Within PBE, ScHfFe4 (F-43m) is found to have a formation energy of -0.32 eV/atom. Within r2SCAN, BaSnF4 (P21/c) is found to have a formation energy of -3.29 eV/atom. Within r2SCAN, GdOsSi3 (I4mm) is found to have a formation energy of -0.62 eV/atom. NiMnF8 (Imm2) was studied in r2SCAN, where its formation energy equals -2.07 eV/atom. Within r2SCAN+U, Cs2PbMnF6 (Fm-3m) is found to have a formation energy of -2.88 eV/atom. LuBi3O4Se2 (Cm) was studied in r2SCAN+rVV10, where its formation energy equals -1.71 eV/atom. Fe2Ga2S5 (P-3m1) was studied in r2SCAN+rVV10, where its formation energy equals -0.65 eV/atom. LiTh6Pt3 (P63mc) (spin-unpolarized) was studied in r2SCAN, where its formation energy equals -0.63 eV/atom. Within PBEsol, Ta2Ni3Si (P63/mmc) is found to have a formation energy of -0.53 eV/atom. Within r2SCAN, La2Co3Si3 (P4/nmm) is found to have a formation energy of -0.64 eV/atom. Within r2SCAN+rVV10, MnVO4 (P21/c) is found to have a formation energy of -2.39 eV/atom. Within PBEsol, VOs (Pm-3m) is found to have a formation energy of -0.22 eV/atom.